We ran r2SCAN-D4/SMD//B3LYP-D4 on Si-N bond breaking by HF(aq) in SiCN modeled as a SiF3-NHCH3 cluster (explicit solvation by 3 further H2O, 1 mol dm⁻³ etchant, by an associative mechanism) (remark: this method missed its lab check) and found that its ΔG of the reactant complex vs. separated reactants (25 °C) is 24.4 kJ mol⁻¹, its Gibbs energy change at 25 °C on going from the separated reactants to transition state 1 (Si-F formation accompanied by 2 H transfers) is 25.2 kJ mol⁻¹, its Gibbs free energy of the first intermediate (adduct) relative to the separated reactants at 25 °C is -8.9 kJ mol⁻¹, its second-intermediate free energy referenced to the free reactants (adduct, 25 °C) is -66.2 kJ mol⁻¹, its Gibbs energy of the third activated complex (Si-O bond forming) minus the summed Gibbs energies of the individual reactants at 25 °C is -51.8 kJ mol⁻¹ and its Gibbs energy ΔG at 25 °C of the third intermediate (an adduct) referenced to infinitely separated reactants is -89.9 kJ mol⁻¹. We ran r2SCAN-D4/SMD//B3LYP-D4 on the aqueous cleavage of the Si-Si bond of SiH(OH)-Si on an edge of a ten-atom cage cut from silicon and capped with H, as on a (100) face (a cluster model of silicon) by HF2⁻ with NH4⁺ (3 further explicit waters, etchant at 1 mol/L, its parts already together, associative path) (remark: this method missed its lab check) and found that its ΔG of the reactant complex vs. separated reactants (25 °C) is 17.8 kJ mol⁻¹, its Gibbs energy change at 25 °C on going from the separated reactants to transition state 1 (Si-F formation accompanied by 2 H transfers) is 51.7 kJ mol⁻¹, its Gibbs free energy of the first intermediate (adduct) relative to the separated reactants at 25 °C is 33.7 kJ mol⁻¹, its relative Gibbs energy of TS2 (Si-Si cleavage, 25 °C, separated reactants = 0) is 62.7 kJ mol⁻¹, its free energy of intermediate 2, with the bond cleaved and a new group on the centre, relative to the isolated reactants at 25 °C is 43.4 kJ mol⁻¹ and its TS3 Gibbs energy vs. free reactants (2 H transfers, 25 °C) is 37.9 kJ mol⁻¹. When the aqueous cleavage of the Si-Si bond of SiF-Si at a corner of a ten-atom cage cut from silicon and capped with H, as on a (111) face (a cluster model of silicon) by acid hydrolysis with H3O⁺ (explicit solvation by 3 further H2O, 1 mol dm⁻³ etchant, by an associative mechanism) is calculated with ωB97M-V/SMD//B3LYP-D4 (remark: this method missed its lab check; a structure keeps a stray imaginary mode; probably too high, as the hydronium must stay beside the bond), the ΔG of the reactant complex vs. separated reactants (25 °C) is 36.0 kJ mol⁻¹. We ran ωB97M-V/C-PCM//B3LYP-D4 on Mo-O bond breaking by HF(aq) in MoO3 modeled as a MoO2(OH)-OMoO2OH cluster (extra explicit waters: 4, etchant: 1 M, path: new group binds to the metal first) (remark: this method missed its lab check; includes the metal's uptake of water; the metal may hold too few waters; forms with a further bridge, which can be much lower, were left out) and found that its ΔG of the reactant complex vs. separated reactants (25 °C) is -16.4 kJ mol⁻¹, its activation free energy ΔG‡ from the isolated reactants to TS1 at 25 °C (H transfer with formation of the Mo-F bond) is -1.2 kJ mol⁻¹, its Gibbs free energy of the intermediate (bond intact, new non-water ligand on the metal) relative to the separated reactants at 25 °C is -44.7 kJ mol⁻¹, its Gibbs free energy ΔG at 25 °C of the second transition state, in which the Mo–O bond breaks and H is transferred, referenced to infinitely separated reactants is 9.1 kJ mol⁻¹ and its ΔG of the product complex vs. separated reactants (25 °C) is -31.0 kJ mol⁻¹.